PBEsol on HSE06 geometries run on ordered Hf0.5Zr0.5O2 in Pc, substitutional yttrium on the zirconium site (YZr), polar orthorhombic phase, Hf and Zr in alternate (001) planes, charge 0, spin 1/2, about C1 symmetry, nucleus: Hf with 7 O at 2.05 to 2.21 Å, 2.16 Å from the atom with the most spin (remark: a lower, rearranged state exists; the isotropic part lacks core polarization) finished: isotropic ¹⁷⁷Hf hyperfine coupling a = -14.9 MHz, axial ¹⁷⁷Hf hyperfine coupling b (A∥ = a + 2b) = 0.42 MHz
DD-PBE0 on HSE06 geometries run on o-HfO2 in Pca21, silicon-vacancy pair (SiHf–VO), charge -3, spin 1/2, on the O site with 3 Hf at a mean 2.10 Å, about C1 symmetry, nucleus: Hf with 6 O at 2.03 to 2.23 Å, 3.14 Å from the atom with the most spin (remark: hardly checked against measurements for such a metal; the electron may be partly the host's own; the orbital term is left out, and may be large; the isotropic part lacks core polarization) finished: isotropic ¹⁷⁷Hf hyperfine coupling a = 193 MHz, axial ¹⁷⁷Hf hyperfine coupling b (A∥ = a + 2b) = 10.2 MHz
PBEsol on HSE06 geometries run on HfSiO4 in I41/amd, silicon-vacancy pair (SiHf–VHf), charge -1, spin 1/2, about C1 symmetry, nucleus: Hf with 8 O at 2.10 to 2.26 Å, 4.55 Å from the atom with the most spin (remark: the isotropic part lacks core polarization) finished: isotropic ¹⁷⁷Hf hyperfine coupling a = -1.23 MHz, axial ¹⁷⁷Hf hyperfine coupling b (A∥ = a + 2b) = -0.07 MHz
DD-PBE0 on HSE06 geometries run on AlN, hafnium-sulfur pair (HfAl–SN), charge +1, spin 1/2, about Cs symmetry, nucleus: Hf with 4 N at 2.03 to 2.40 Å and 1 S at 2.41 Å, part of the defect and with the most spin (remark: hardly checked against measurements for such a metal; the orbital term is left out, and may be large; the isotropic part lacks core polarization) finished: isotropic ¹⁷⁷Hf hyperfine coupling a = -44.0 MHz, axial ¹⁷⁷Hf hyperfine coupling b (A∥ = a + 2b) = -11.9 MHz
r2SCAN on HSE06 geometries run on cubic Y2O3 in Ia-3, F on O's site next to Hf on Y's site, charge -1, spin 1/2, on the Y site with 6 O at a mean 2.28 Å, about C1 symmetry, nucleus: Hf with 5 O at 2.05 to 2.43 Å, part of the defect, 3.96 Å from the atom with the most spin (remark: hardly checked against measurements for such a metal; the isotropic part lacks core polarization) finished: isotropic ¹⁷⁷Hf hyperfine coupling a = 0.69 MHz, axial ¹⁷⁷Hf hyperfine coupling b (A∥ = a + 2b) = 0.20 MHz
DD-PBE0 on HSE06 geometries run on bixbyite In2O3 in Ia-3, Hf on In's site next to interstitial O, charge 0, spin 1/2, on the In site with 6 O at a mean 2.19 Å, about C1 symmetry, nucleus: Hf with 7 O at 2.01 to 2.21 Å, part of the defect, 2.01 Å from the atom with the most spin (remark: this charge is never the stable one; the isotropic part lacks core polarization) finished: isotropic ¹⁷⁷Hf hyperfine coupling a = -22.4 MHz, axial ¹⁷⁷Hf hyperfine coupling b (A∥ = a + 2b) = -0.62 MHz